the reaction Ru(PhEt)(chd)* → Ru(chd)* + PhEt* on Ru(10-15) precovered with 11.8 H per nm² (1.69 nm² cell, PhEt: ethylbenzene, chd: 1,3-cyclohexadiene) was studied in rev-vdW-DF2 (remark: the barrier may be too high, as the path starts above the reactants' lowest state), where its Ru-C distance in the transition state (breaking bond) equals 3.17 Å, its magnitude of the transition state's imaginary frequency (rigid slab) equals 14 cm-1, its net Bader charge on the adsorbate in the transition state equals -0.41 e and its zero-point correction to the forward barrier equals 0.00 eV.